Computed values

Compound  Space group  System  Method  Computed band gap [eV]  observed
Ga2Si2O7  C2/m  -3.6% uniaxial strain along [001]  DFT (LDA)  3.65  -
rhombohedral arsenic  -  P = 0.5 GPa  HSE12s  0.00  As (grey amorphous) at ambient pressure: band gap 1.2 eV (300 K)
TaW4CrN6  P-6m2  -  MGGAC  0.00  -
GeHfO3  P4mm, no. 99  -  sX-LDA  2.16  -
FeNi2Ga  P4/mmm  at 2.5 GPa  DFT-HSE06  0.00  -
Ba2SrAs2  P-3m1, no. 164  -  DFT (LDA)  0.19  -
Pd4Mo  I4/m, no. 87  (001) in-plane biaxial strain of +1%  WC  0.00  -
MoRu6Co3  P3m1  -  DFT-HSE06  0.00  -
PbHf2KO6  C2/c, no. 15  using the KTi2PbO6 cell parameters  mBEEF  0.00  -
NdS2  P21/c  -  DFT-PBEsol  0.00  -
Mg3Hg2SSe4  R3m, no. 160  -  SCAN+rVV10  0.36  -
C20H20AsF6O4S12  P-1, no. 2  P = 1 GPa  OFR2  0.00  -
GaAlCu4  Pmmm, no. 47  -  DFT-HSE06  0.00  -
GaIn3Se4  R3m, no. 160  (0001) in-plane biaxial strain of +2%  HSE06+D3  0.84  -
Sn3CuAgAu7  Imm2, no. 44  -1.2% uniaxial deformation along [010]  DFT-r2SCAN  0.00  -
Co2Te  Cmcm  -  rev-vdW-DF2  0.00  -
Cd6TeSe5  P1, no. 1  -  DFT-PBEsol  0.00  -
CdNi2AgSc4  R-3m, no. 166  -  BLYP  0.00  -
Y4La4Ba  I4/mmm, no. 139  -  vdW-DF-cx  0.00  -
Bi2SbGaS6  R3m  at 6 GPa  BEEF-vdW  0.18  -
AlRuSc2O6  R-3, no. 148  -  DFT-PBEsol  0.00  -
C8H8BrNO2  P21, no. 4  P = 1 GPa  DD-RSH-CAM  4.93  -
PbV4C2As  P-6m2, no. 187  -  DFT-HSE06  0.00  -
Al6NiTi  C2/m, no. 12  -  DFT-r2SCAN  0.00  -